Computed values

Compound; Case; Method; Remark; Result
gas-phase reaction Ti(CH3)2Cp2 → TiCp2 + C2H6; -; transition-state theory on CCSD(T)//PBE0-D3(BJ) with Lindemann falloff; "the same calculation in ωB97M-V missed its lab check on main-group rates; the products need a change of spin"; log10(k/s⁻¹) at 300 °C and 100 Pa N2 -1.9
H-free amorphous silicon oxycarbide with 9 at.% C (Si42C10O64 model); reaction Si-O + HCl → Si-Cl + H-O of one molecule with one Si-O bond, single typical site: bond length 1.66 Å, Si under attack with 3 O and 1 C neighbors, departing O with 2 Si neighbors and a bond angle of 129°; transition-state theory on r2SCAN+rVV10; "not checked against measurements; the glass is a bond-switching model; may be several orders of magnitude too high; no tunnelling or back reaction"; "log10(k/s⁻¹) at 25 °C, with the molecule already next to the bond -26.1; log10 of the number of reactions per bond per second at 25 °C when equilibrated with the gas at 1 bar -26.4"
outward O diffusion at Rh(110); 1.6 O atoms/nm², from the lowest-energy site at a depth of 2.15–4.3 Å to the lowest-energy site within 2.15 Å below the surface; r2SCAN+rVV10 + harmonic transition-state theory on rescaled rev-vdW-DF2 geometries and vibrations; -; "rate constant at 200 °C expressed as log₁₀(k/s⁻¹) 1.7; rate constant at 300 °C expressed as log₁₀(k/s⁻¹) 3.7; rate constant at 400 °C expressed as log₁₀(k/s⁻¹) 5.1"
the gas-phase reaction Al(C2H5)Br2 → AlHBr2 + C2H4; -; transition-state theory on r2SCAN-D4//PBE0-D3(BJ) with Lindemann falloff; "the same calculation in ωB97M-V missed its lab check on main-group rates; the saddle lies below the separated products"; log10(k/s⁻¹) at 300 °C and 100 Pa N2 -0.2
inward migration of nitrogen at the Al/Sc-terminated (111) surface of Al3Sc; 4.6 nitrogen adatoms per square nanometer (4 per cell), all left on the surface but the most weakly bound, which moves from its best buried site no deeper than 2.15 Å to its best site 2.15 to 4.3 Å deep; r2SCAN+rVV10 + harmonic transition-state theory on rescaled rev-vdW-DF2 geometries and vibrations; not checked against measurements; "rate constant at 200 °C expressed as log₁₀(k/s⁻¹) -4.2; rate constant at 300 °C expressed as log₁₀(k/s⁻¹) -1.1; rate constant at 400 °C expressed as log₁₀(k/s⁻¹) 1.0"
out-diffusion of hydrogen at the stepped (321) surface of molybdenum; the most weakly bound atom of an adsorbed layer of 10.8 H atoms/nm² (6 per cell), with the others left on the surface, from its most stable site up to 2.15 Å deep to that on the surface, no tunneling; r2SCAN+rVV10 + harmonic transition-state theory on rescaled rev-vdW-DF2 geometries and vibrations; "not checked against measurements; a lower route may have been missed"; "rate constant at 200 °C expressed as log₁₀(k/s⁻¹) 10.4; rate constant at 300 °C expressed as log₁₀(k/s⁻¹) 10.9; rate constant at 400 °C expressed as log₁₀(k/s⁻¹) 11.3"
carbon-bridged OSG (SiCOH) with bridging CH2:O = 1:3 (model Si32C16O48H32); reaction Si-C + H2 → Si-H + H-C of one molecule with one Si-C bond, for one representative 1.87 Å Si–C bond, attacked Si coordinated by 1 O and 3 C, leaving C by 2 H and 2 Si, at 109°, 110° and 116° to the breaking bond; transition-state theory on r2SCAN+rVV10; "not checked against measurements; the glass is a bond-switching model; other bonds change too; may be several orders of magnitude too high; no tunnelling or back reaction"; "log10(k/s⁻¹) at 25 °C, with the molecule already next to the bond -43.1; log10 of the number of reactions per bond per second at 25 °C when equilibrated with the gas at 1 bar -46.4"
outward N diffusion at W(110); N_sub → N_ads between lowest-energy sites, starting depth ≤ 2.15 Å, weakest-bound of 3 adatoms per cell (5.3 nm⁻²), the rest coadsorbed; r2SCAN+rVV10 + harmonic transition-state theory on rescaled rev-vdW-DF2 geometries and vibrations; not checked against measurements; "rate constant at 200 °C expressed as log₁₀(k/s⁻¹) 3.0; rate constant at 300 °C expressed as log₁₀(k/s⁻¹) 4.7; rate constant at 400 °C expressed as log₁₀(k/s⁻¹) 5.9"